Simulation summary

Within our DFT code (LDA), NbN on nitride planes Al·Al·Al·Al·Ga·Al·Ga·Al on GaN at +0% strain, In in channel plane 2 (remark: planes in order from the GaN) is found to have a sheet concentration N_s of 10.2 10¹²/cm², a smallest buckling amplitude among the nitride planes of 0.54 Å and a 2DEG depth of 3.54 Å.
trigonal Y2CuO2Cl3 (P3m1, #156) was studied in r2SCAN+rVV10, where its cell volume per atom equals 19.4 Å³ per atom.
Within our DFT code (PBEsol), the Si(001) surface with an additional 3 Ge and 1 Si (configuration 963231) is found to have an energy change from the start of -1.46 eV.
calcite-type indium borate(10-14) surface (R-3c, #167) (against: CdTe) was studied in HSE06, with the vacuum from r2SCAN+rVV10, where its HSE06 ionization potential equals 8.46 eV and its E_vac − E_C (HSE06) equals 3.78 eV.
Within GW (G0W0@r2SCAN), β-Li2SO4 (P21/c) is found to have a theoretical E_g of 10.21 eV.
a crystal of WS2 grown at anion share 1 and a temperature of 700 °C, with niobium doping of 10^20.4 per cm³ was studied in VASP (PBEsol) (remark: an upper limit), where its log10 of the compensating charge density in cm⁻³ equals 12.
The (211) surface of Th3Si2 (P4/mbm) was studied in r²SCAN, where its E_surf equals 1.36 J/m².
Within VASP (PBEsol with hybrid band edges), a crystal of BP grown at anion share 0.5 and a temperature of 1100 °C, with beryllium doping of 10^18.43 per cm³ (remark: in holes, at the solubility limit) is found to have a log₁₀ of the upper limit on doping in cm⁻³ of 18.64.